Calculated properties

At the HSEsol level, the (001) surface of tetragonal Mg4OSb2 (I4/mmm) (t_film = 21.6 Å) shows a computed smallest valence-to-conduction band gap at the same k-point of 0.858 eV.